HSE06+D3(BJ) run on Sr3Bi2Se4Te2 (R-3m) finished: computed smallest direct gap = 1.073 eV, hole mass (harmonic mean over directions) = 0.541 m_e, shear modulus (Hill average) = 28.65 GPa, Young's modulus (Hill average) = 71.10 GPa, elastic constant C11 = 87.97 GPa, elastic constant C12 = 22.53 GPa